YBiSe3 (R3m, #160) by DFT-PBE => total magnetic moment per atom 0.00 μ_B/atom
TiMnGe (P-62m) by DFT-r2SCAN => mass per unit volume 6.36 g/cc, ΔE vs. competing phases -100 meV per atom, cohesive energy Ec 4.51 eV/atom, Fermi-level density of states 0.36 per eV per atom
Cs2K2Ni3F10 (I4/mmm, #139) by r²SCAN+U => formation energy per atom -2.69 eV/atom
MgOsSi(001) surface (Pnma, #62) by DFT-r2SCAN => work function 4.00 eV
Mg3Hf2O7 (P-1, #2) by HSEsol => calculated Eg^dir 6.07 eV, mass per unit volume 6.01 g/cc, ΔE vs. competing phases 111 meV per atom
Y2Ir5B4 (P4/mmm, #123) by DFT-r2SCAN => average volume per atom 13.9 Å3/atom
BeCO3 (P4122, #91) by PBE0 => calculated Eg^dir 9.07 eV, mass per unit volume 2.26 g/cc
Li3HS (P63/mmc, #194) by DFT-PBE => average volume per atom 13.9 Å3/atom